Simulation summary

We ran r2SCAN-D4/SMD//B3LYP-D4 with no outer waters on the aqueous conversion of [Sn(C3H4N2)(H2O)3]²⁺ (distorted seesaw, singlet, ligand bound by 1 ring N, protonated at ring N) to [Sn(C3H4N2)(H2O)4]²⁺ (square pyramidal, singlet, ligand bound by 1 ring N, protonated at ring N) (balanced by liquid water; ligand, in any protonation state: imidazole) (remark: not checked against measurements) and found that its standard Gibbs energy difference (products − reactants) at 25 °C is 9.4 kJ mol⁻¹.
When an ordered monolayer of the carboxylic acid C19H38O2 (R-COOH → RCOO* + ½ H2, R = octadecyl) on bare Ta(110) (3.72 molecules per nm², 2 per cell) is calculated with optB88-vdW on rev-vdW-DF2 geometries (remark: not checked against measurements; a carboxylate has bent over, and binds through its carbon too), the reaction energy per molecule relative to the uncoated surface and gas-phase molecules (negative = favorable) is -4.91 eV.
When Bi(NH3)(H2O)7³⁺ (aq) (spin singlet, dodecahedral coordination) is calculated with B3LYP-D4/C-PCM with no outer waters, the maximum harmonic frequency ω_max is 3830 1/cm.
We ran rev-vdW-DF2 on the reaction Ru(MeCp)2(g) + 31 O3(g) → Ru(s) + 12 CO2(g) + 31 O2(g) + 7 H2O(g) (remark: this method missed its lab check, putting depositions too far uphill) and found that its reaction energy without zero-point or thermal corrections is -104.95 eV, its free energy of reaction, ΔG_r, at 200 °C and a partial pressure of 1 bar for each gas is -116.85 eV, its free energy of reaction, ΔG_r, at 300 °C and a partial pressure of 1 bar for each gas is -119.45 eV and its free energy of reaction, ΔG_r, at 400 °C and a partial pressure of 1 bar for each gas is -121.99 eV.
When gaseous MgEt(OH) (name: ethyl(hydroxo)magnesium) is calculated with binary-encounter-Bethe (BEB) theory on Hartree-Fock orbitals with an ωB97M-V threshold (remark: not checked against measurements), the maximum total electron-impact ionization cross section is 10.4 Å² and the peak position of the electron-impact ionization cross section is 72 eV.
We ran DFT-PBEsol on the polar Pca2₁ phase of Hf0.5Zr0.5O2 with 6.25 cat.% Ge ((001) film, -3% biaxial strain, Hf15Zr15Ge2O64 SQS cell, homogeneous polarization switching via Pbcm with O crossing the cation planes) (remark: not checked against measurements) and found that its ferroelectric switching barrier is 112.6 meV per formula unit, its E_reversed − E_initial (dopants fixed in place) is 1.5 meV per formula unit and its spontaneous polarization P_s (half the switched charge along c) is 72.0 μC/cm2.
We ran r2SCAN + transition-state theory with r2SCAN vibrations on Mo adatom on Mo(111) (bcc) (non-reconstructed surface) (remark: this method missed its lab check; this ideal face wouldn't be stable in equilibrium) and found that its log10 of the defect diffusivity in cm²/s at 300 °C is -19.6.
We ran harmonic transition-state theory on r2SCAN+rVV10//rev-vdW-DF2 on RuH* + * → Ru* + H* on Al-terminated RuAl(100), with * a surface site (remark: the same calculation in rev-vdW-DF2 missed its lab check on barriers) and found that its log10 of the forward rate coefficient in s⁻¹ at 200 °C is 4.5, its log10 of the forward rate coefficient in s⁻¹ at 300 °C is 5.9, its log10 of the forward rate coefficient in s⁻¹ at 400 °C is 6.9 and its common logarithm of the rate constant of the back reaction in s⁻¹ per site, at 300 °C and unit coverages is 10.6.
We ran r2SCAN+rVV10 on a free-standing wurtzite (P6_3mc) ZnO(0001) slab with 5 cation layers (bare, faces named by its polarization as cut) (remark: not checked against measurements; the film left that phase as it relaxed, and what it became depends on the search) and found that its cation layer 1–2 spacing (numbering from the +P face) is 2.372 Å, its cation layer 2–3 spacing (numbering from the +P face) is 2.417 Å, its cation layer 3–4 spacing (numbering from the +P face) is 2.426 Å and its cation layer 4–5 spacing (numbering from the +P face) is 2.369 Å.
When Au self-diffusion along the Σ11 (113)[1-10] symmetric tilt grain boundary in fcc Au is calculated with DFT (r2SCAN) (remark: this method missed its lab check), the activation enthalpy of diffusion in the [1-10] direction, including any defect formation enthalpy is 0.60 eV and the activation enthalpy of diffusion in the [33-2] direction, including any defect formation enthalpy is 0.89 eV.
When Li2PtGa (No. 216) is calculated with DFT-PBEsol (remark: not checked against measurements), the ρ₀λ product (constant mean free path approximation) is 8.53 ×10⁻¹⁶ Ω m².
When Cl substituting for Co at the coincidence interface of Si-terminated CoSi2(111) with β-Si3N4(0001) (0.49 nm² of interface per solute atom, surface cell ratio 4:1, relative rotation 0°, residual Si3N4 strain -1.2% / -1.2%) is calculated with RPBE (remark: the same calculation in r2SCAN missed its lab check; an idealized interface, with no sites tried inside the Si3N4; the fracture surfaces are metastable), the solute-induced change in the work of separation per solute atom in the Rice-Wang model, solute on the CoSi2 side after fracture (negative = embrittling) is -2.40 eV.
When Ru(i) in zinc-blende boron monophosphide (No. 216) is calculated with DD-RSH-CAM (remark: a lower state may be missing; this method missed its lab check on levels), the PL band width W(300 K) for electron capture by the +1 state is 0.31 eV.
When an O atom (neighbours Ga at 1.81 Å (which has 4 O), Zn at 1.93 Å (5 O), Zn at 2.01 Å (3 O); 2.6 Å from the defect) at interstitial H (charge -1; as H on metal; nearest metals Zn at 1.6 Å, Zn at 1.8 Å, Ga at 2.6 Å, Zn at 2.7 Å and In at 3.2 Å) in amorphous InGaZnO4 is calculated with HSE06 ΔSCF on r2SCAN geometries (remark: not checked against measurements; a learned potential made the glass; usually not the lowest form at this charge; without the cell's charged background, about 0.2 eV higher per unit of positive charge), the O 1s binding energy relative to the average for oxygen in the defect-free film is -0.81 eV.
We ran r2SCAN with HSE06 band edges on B on Se's site in zinc-blende ZnSe (F-43m) (remark: the host's gap may be too narrow) and found that its (0/+) donor level above the valence band is 0.63 eV, its (0/+) donor level below the conduction band is 1.79 eV, its (-/0) acceptor level above the valence band is 1.09 eV, its (-/0) acceptor level below the conduction band is 1.33 eV, its (2-/-) double acceptor level above the valence band is 1.82 eV and its (2-/-) double acceptor level below the conduction band is 0.60 eV. As measured, ZnSe (F-43m) has a defect level below the conduction band of 25.6 meV (for B, donor).
We ran DFT (LDA) on the tetragonal (P42/nmc) phase of HfO2 doped with Yb on 6.25% of cation sites, with 1.56% of the O sites vacant for charge compensation (relaxed lattice parameters and positions (zero stress), one Hf30Yb2O63 SQS, no configurational averaging) (remark: the same calculation in r2SCAN+rVV10 missed its lab check) and found that its energy relative to the polar orthorhombic Pca2_1 phase is 28.8 meV per formula unit.
We ran transition-state theory on ωB97M(2)//PBE0-D3(BJ) on the gas-phase reaction Si(nBu)(OMe)3 → SiH(OMe)3 + C4H8 (C4H8: 1-butene) (remark: not checked against measurements) and found that its log10 of the high-pressure-limit unimolecular rate constant k∞ in s⁻¹ at 200 °C is -24.0, its log10 of the high-pressure-limit unimolecular rate constant k∞ in s⁻¹ at 300 °C is -17.5 and its log10 of the high-pressure-limit unimolecular rate constant k∞ in s⁻¹ at 400 °C is -13.0.
When O(i) in trinickel aluminide (Ni3Al) (No. 221) (p(O2) = 1 bar, compound formation neglected) is calculated with PBEsol on rescaled r2SCAN geometries (remark: not checked against measurements; run without spin, though r2SCAN would give the crystal moments), the log10 of the oxygen solubility (atoms per host atom) at 800 °C is -2.9.
We ran PBE0-D3(BJ)//ωB97X-D3(BJ) on the gas-phase dissociation TiBr2 → TiBr + Br (remark: not checked against measurements) and found that its bond dissociation energy at 0 K is 4.31 eV.
When the gas-phase ion-pair formation e⁻ + AlCl(NHMe) → AlCl⁻ + NHMe⁺ (rearranged) + e⁻ is calculated with PBE0-D3(BJ)//ωB97X-D3(BJ) (remark: not checked against measurements), the thermochemical threshold at 0 K is 8.02 eV.
We ran DFT (r2SCAN) on an In atom (bonded to 6 O at 2.10 to 2.26 Å) in amorphous indium gallium zinc oxide with an atomic ratio of In:Ga:Zn = 4:1:1 (melt-quench model no. 2, without defects) (remark: such values missed their lab check, which had only other elements; a learned potential made the glass) and found that its nuclear quadrupole interaction constant C_Q(¹¹⁵In) is 138 MHz and its asymmetry parameter of the nuclear quadrupole interaction is 0.65.
We ran r2SCAN on HSE06 geometries on the C(O)–C(O) pair in alpha-quartz silicon(IV) oxide (No. 154) (charge +1, spin 1/2, about C1 symmetry, nucleus: O with 2 Si at 1.59 to 1.62 Å, 3.78 Å from the atom with the most spin) (remark: this charge is never the stable one; in a test radical the isotropic part was over 25% off the all-electron value) and found that its Fermi contact hyperfine coupling a_iso of ¹⁷O is -16.4 MHz and its oxygen-17 anisotropic hyperfine constant b, defined by A∥ = a + 2b is -2.22 MHz.
When a Pca2_1 HfO2 (001) slab in vacuum (6 cation layers) (polar c axis, 2 O replaced by NH per 26 Å² cell on each surface, faces labeled by the as-cut polarization) is calculated with LDA on r2SCAN+rVV10 geometries (remark: not checked against measurements; the film left that phase as it relaxed, and what it became depends on the search; sensitive to the arrangement of H), the vacuum level difference between the polar faces (positive minus negative) is 0.00 eV.
When Cl⁻ formation from gaseous AlCl(OSiH3) by electron-induced ion-pair dissociation, leaving Al(OSiH3)⁺ is calculated with B2GP-PLYP-D3(BJ)//ωB97X-D3(BJ) (remark: not checked against measurements), the thermochemical threshold at 0 K is 8.24 eV.
When the gas-phase reaction P(NEt2)3 → PH(NEt2)2 + EtN=CHMe is calculated with r2SCAN-D4//PBE0-D3(BJ) (remark: not checked against measurements), the enthalpy of activation, ΔH‡, at T = 298 K for one step is 232.1 kJ mol⁻¹.
We ran ωB97M-V//PBE0-D3(BJ) on the gas-phase reaction GaEt3 + H2S → GaEt2(SH) + C2H6 (remark: not checked against measurements; the barrier from the reactants' complex may be much higher) and found that its Δ‡H (one step, 298 K, from separated reactants) is 43.8 kJ mol⁻¹, its activation Gibbs energy ΔG‡ at 298 K and 1 bar for a single step, with separated reactants as the zero of energy is 89 kJ mol⁻¹, its activation Gibbs energy ΔG‡ at 500 K and 1 bar for a single step, with separated reactants as the zero of energy is 120 kJ mol⁻¹ and its activation Gibbs energy ΔG‡ at 700 K and 1 bar for a single step, with separated reactants as the zero of energy is 151 kJ mol⁻¹.
We ran r2SCAN-D4//ωB97X-D3(BJ) on the gas-phase dissociative electron attachment e⁻ + ZnEt2(NCMe) → ZnEt(NCMe)⁻ (as loosely held pieces) + C2H5 (NCMe: acetonitrile) (remark: not checked against measurements) and found that its thermochemical threshold at 0 K is 1.65 eV.
We ran RPBE + dilute-defect thermodynamics on Si(i) in pentatungsten trisilicide (W5Si3) (No. 140) (Si-Si dumbbell on the Si site, approximately along ⟨001⟩) (remark: not checked against measurements) and found that its Arrhenius formation energy at 300 °C at exact stoichiometry is 5.21 eV, its apparent defect formation energy at 300 °C, 0.2 at.% excess Si is 4.61 eV and its apparent defect formation energy at 300 °C, 0.2 at.% excess W is 5.43 eV.
We ran r2SCAN ΔSCF on r2SCAN+rVV10 geometries on an O atom (in ClMoO2; bonded to Mo; accepting 2 H bonds from N; one of 2 alike) of the adsorbed product of the step N-H* + MoO2Cl2 → N-MoO2Cl* + HCl on (111) surface of TiN with a full NH overlayer where the next nitrogen layer would lie (coverage 1.08 × 10¹⁴ cm⁻²) (remark: its lab check passed, but had no case like this; an idealized termination; the product may have lower forms) and found that its O 1s core-level binding energy relative to E_F (calibrated against one experimental peak) is 530.23 eV.
When polar orthorhombic (Pca21) Hf0.5Zr0.5O2 with La on 6.25% of the cation sites, Ti on 3.12% of the cation sites and compensating vacancies on 1.56% of the O sites (stress-free, one quasi-random Zr15Hf14La2TiO63 cell, uniform polarization reversal with the polar and spacer layers swapping roles) is calculated with DFT (r2SCAN) (remark: not checked against measurements), the ferroelectric switching barrier is 36.9 meV per formula unit, the E_reversed − E_initial (dopants fixed in place) is 1.0 meV per formula unit and the spontaneous polarization P_s (half the switched charge along c) is 45.7 μC/cm2.
We ran B2GP-PLYP-D3(BJ)//ωB97X-D3(BJ) on gaseous HfCl2Br⁻ (singlet, anion of: bromodichlorohafnium) and found that its S–T gap E_triplet − E_singlet (without ZPVE) is 0.53 eV.
When an O atom (bonded to 1 In, 1 Ga and 2 Zn at 1.79 to 2.35 Å) in amorphous indium gallium zinc oxide with an atomic ratio of In:Ga:Zn = 1:3:6 (melt-quench model no. 3, without defects) is calculated with LAK on r2SCAN geometries (remark: such values missed their lab check; a learned potential made the glass), the C_Q(¹⁷O) is -3.07 MHz.